Formula & Method & Remark & Result \\
\hline
pseudomorphic Ti on Pt(100) & RPBE & the same calculation in r2SCAN+rVV10 missed its lab check on wetting & film growth energy per atom for ML 1 with unstrained bulk metal as the reference (negative sign = wetting) -0.85 eV; formation energy per atom of monolayer 2 relative to the unstrained bulk metal -0.22 eV; formation energy per atom of monolayer 3 relative to the unstrained bulk metal 0.06 eV; Δγ for the first monolayer, bulk-metal reference -1.71 J/m2; binding energy per atom of the first monolayer relative to free atoms (positive = bound) 5.66 eV; energy change per atom on swapping the first monolayer with the substrate's outermost layer -1.83 eV \\
pseudomorphic rhodium on a bare TiN (100) surface & r2SCAN+rVV10 & this method missed its lab check on wetting & film growth energy per atom for ML 1 with unstrained bulk metal as the reference (negative sign = wetting) 1.06 eV; formation energy per atom of monolayer 2 relative to the unstrained bulk metal 0.21 eV; formation energy per atom of monolayer 3 relative to the unstrained bulk metal 0.22 eV; Δγ for the first monolayer, bulk-metal reference 1.91 J/m2; binding energy per atom of the first monolayer relative to free atoms (positive = bound) 4.72 eV \\
pseudomorphic Ir/Re(0001) & DFT-PBEsol & the same calculation in r2SCAN+rVV10 missed its lab check on wetting & film growth energy per atom for ML 1 with unstrained bulk metal as the reference (negative sign = wetting) -0.59 eV; formation energy per atom of monolayer 2 relative to the unstrained bulk metal 0.25 eV; formation energy per atom of monolayer 3 relative to the unstrained bulk metal -0.02 eV; Δγ for the first monolayer, bulk-metal reference -1.45 J/m2; binding energy per atom of the first monolayer relative to free atoms (positive = bound) 8.97 eV; energy change per atom on swapping the first monolayer with the substrate's outermost layer 0.38 eV \\
pseudomorphic Cu/Rh(100) & DFT-PBEsol & the same calculation in r2SCAN+rVV10 missed its lab check on wetting & film growth energy per atom for ML 1 with unstrained bulk metal as the reference (negative sign = wetting) -0.33 eV; formation energy per atom of monolayer 2 relative to the unstrained bulk metal 0.02 eV; formation energy per atom of monolayer 3 relative to the unstrained bulk metal 0.00 eV; Δγ for the first monolayer, bulk-metal reference -0.74 J/m2; binding energy per atom of the first monolayer relative to free atoms (positive = bound) 4.41 eV; energy change per atom on swapping the first monolayer with the substrate's outermost layer 0.67 eV \\
pseudomorphic Pd on Pt(111) & RPBE & the same calculation in r2SCAN+rVV10 missed its lab check on wetting; this method wrongly makes the bulk metal magnetic & film growth energy per atom for ML 1 with unstrained bulk metal as the reference (negative sign = wetting) -0.08 eV; formation energy per atom of monolayer 2 relative to the unstrained bulk metal -0.03 eV; formation energy per atom of monolayer 3 relative to the unstrained bulk metal 0.01 eV; Δγ for the first monolayer, bulk-metal reference -0.19 J/m2 \\
pseudomorphic Nb/Mg(0001) & RPBE & the same calculation in r2SCAN+rVV10 missed its lab check on wetting & film growth energy per atom for ML 1 with unstrained bulk metal as the reference (negative sign = wetting) 1.69 eV; formation energy per atom of monolayer 2 relative to the unstrained bulk metal -0.32 eV; formation energy per atom of monolayer 3 relative to the unstrained bulk metal 0.24 eV; Δγ for the first monolayer, bulk-metal reference 3.01 J/m2; binding energy per atom of the first monolayer relative to free atoms (positive = bound) 4.69 eV; energy change per atom on swapping the first monolayer with the substrate's outermost layer -0.66 eV \\
pseudomorphic Pd on bare θ-TaN(0001), ending in Ta & DFT-PBEsol & the same calculation in r2SCAN+rVV10 missed its lab check on wetting & film growth energy per atom for ML 1 with unstrained bulk metal as the reference (negative sign = wetting) -1.26 eV; formation energy per atom of monolayer 2 relative to the unstrained bulk metal 0.14 eV; formation energy per atom of monolayer 3 relative to the unstrained bulk metal 0.24 eV; Δγ for the first monolayer, bulk-metal reference -2.71 J/m2; binding energy per atom of the first monolayer relative to free atoms (positive = bound) 5.70 eV \\
pseudomorphic Ni/V(100) & DFT-PBEsol & the same calculation in r2SCAN+rVV10 missed its lab check on wetting & film growth energy per atom for ML 1 with unstrained bulk metal as the reference (negative sign = wetting) -0.47 eV; formation energy per atom of monolayer 2 relative to the unstrained bulk metal 0.05 eV; formation energy per atom of monolayer 3 relative to the unstrained bulk metal 0.20 eV; Δγ for the first monolayer, bulk-metal reference -0.87 J/m2; binding energy per atom of the first monolayer relative to free atoms (positive = bound) 5.93 eV; energy change per atom on swapping the first monolayer with the substrate's outermost layer 0.58 eV \\